When CrFeCoPb (space group F-43m) is calculated with PBEsol, the heat of formation is 0.49 eV per atom.